Ba2AgCuAl6 (#166); PET-OMat-S (machine-learned potential); B_0 51 GPa
CdIn2SiO6 (#148); PET-MAD-S 1.6 (machine-learned potential); B_0 165 GPa
RuCuAl2 (#160); DFT (PBEsol); B_0 150 GPa
InGa3As2Sb2 (R3m); PET-MAD-S 1.6 (machine-learned potential); B_0 54 GPa
ordered Cd0.6Hg0.4Se0.2Te0.8 (#119); DFT-LDA; B_0 55 GPa
Ba2AlSbO6 (#225); HISS+SOC; B_0 180 GPa
ZrTiFeAl3 (#160); DFT (PBEsol); B_0 127 GPa
YSn2N3 (#164); HSE06 hybrid DFT; B_0 156 GPa
ordered Cd0.2Hg0.6Zn0.2Se (#44); Stillinger-Weber (force field); B_0 54 GPa
GaAl2As3 (#157); PET-MAD-S 1.6 (machine-learned potential); B_0 68 GPa
Al2GeSe (#122); DFT-LDA; B_0 63 GPa
LiCuC2 (P4/mmm); HSE06 hybrid DFT; B_0 52 GPa
YAuAg (Cmcm); DFT (PBEsol); B_0 102 GPa
Na3Ag3Sb2 (#166); vdW-DF2; B_0 23 GPa
NaInS (Cmcm); PET-MAD-S 1.6 (machine-learned potential); B_0 31 GPa
SnGeSi2O8 (P2/m); PET-OMAD-S (machine-learned potential); B_0 246 GPa
Pb6STe5 (#164); DFT-LDA; B_0 51 GPa
TiPdZn2 (#216); PET-MAD-S 1.6 (machine-learned potential); B_0 133 GPa
CuZn2AlS4 (I-42m); PET-OMAD-S (machine-learned potential); B_0 81 GPa
ScZnAg2 (#99); DFT (PBEsol); B_0 99 GPa
Yb4Ag3PtSb4 (P-43m); DFT (PBEsol); B_0 70 GPa
Ta5Mo (#65); DFT (PBEsol); B_0 218 GPa
HfRuNiAl (#216); DFT (PBEsol); B_0 192 GPa
Ga7P5Sb2 (#160); PET-MAD-S 1.6 (machine-learned potential); B_0 68 GPa